## trigonal Hf$_3$In$_2$Pd$_4$ (P-3m1, #164)
r²SCAN results
electrons per atom (filled shells, Hf 5d): 2.9
band centre from the Fermi level (filled shells, Hf 5d): -2.59 eV
electrons per atom (filled shells, Pd 4d): 9.2
band centre from the Fermi level (filled shells, Pd 4d): -3.71 eV
electrons per atom (filled shells, In 5s): 1.1
band centre from the Fermi level (filled shells, In 5s): -6.54 eV